When a ruthenium interstitial defect (Ruᵢ) in m-hafnium oxide (spin magnetic moments of 0 and 1 μB in charge states 0 and -1, respectively, metastable in charge state -1) is calculated with DD-r²SCAN (remark: one charge is never the lowest (negative U); such values missed their lab check), the E_rel (q = 0, from the q = -1 geometry) is 0.62 eV, the SHR in charge state 0, from the geometry of charge state -1 is 17, the effective vibrational energy ħΩ of the charge 0 state along the 0/-1 configuration coordinate is 25 meV, the E_rel (q = -1, from the q = 0 geometry) is 0.54 eV, the SHR in charge state -1, from the geometry of charge state 0 is 14 and the effective vibrational energy ħΩ of the charge -1 state along the 0/-1 configuration coordinate is 24 meV.